PBE+D3 gives Li3Mg (Fm-3m) a density of states within about 0.2 eV of the Fermi energy of 0.504 states/eV per atom and a mean Fermi speed of 7.896 10⁵ m/s. DFT-LDA predicts that Sn₅C₄Ge (R3m) (under biaxial strain of +1.5% in the (0001) plane, other dimensions fixed) has a density of states within about 0.2 eV of the Fermi energy of 0.176 states/eV per atom. rev-vdW-DF2 gives PtTe (R-3m) (-1.2% biaxial strain in the (10-10) plane) a density of states within about 0.2 eV of the Fermi energy of 0.483 states/eV per atom, a mean Fermi speed of 7.970 10⁵ m/s, a strain energy of 1.972 meV atom⁻¹ and an average in-plane stress (tensile positive) of -1.112 GPa. PW91 predicts that Ti₂TaMoRu₄ (P4/mmm) has a density of states within about 0.2 eV of the Fermi energy of 1.158 states/eV per atom.